First-principles data

Q: What does B2GP-PLYP-D3(BJ)//ωB97X-D3(BJ) give for gaseous WO2(OH)2 (name: dihydroxodioxotungsten) (remark: not checked against measurements; spin-contaminated)?
A: The vertical ionization energy is 11.58 eV.